First-principles data

1. gaseous RuOI⁻, anion of: iodooxoruthenium: ωB97M-V//ωB97X-D3(BJ) spin multiplicity of the ground state 5